Simulation summary

Compound; Symmetry; System; Method; Average DOS within approximately ±0.2 eV of the Fermi level [states/eV per atom]
tetragonal MgTiNi; P4/nmm; -; DFT-HSE06; 0.577
Pd6NiAl2; -; (001) film, about 12 Å thick ({110} on the underlying tetragonal axes), with In for the outermost Al; DFT-HSE06; 0.338